DFT results

r²SCAN+D4 gives a cotunnite-type calcium dihydride(100) slab (t_film = 8.9 Å) a surface energy of 0.69 J/m2.

PET-OMAD-S (machine-learned potential) gives the (010) surface of Ga2AsP [Cm] (11.7 Å film) a surface energy of 0.69 J/m2.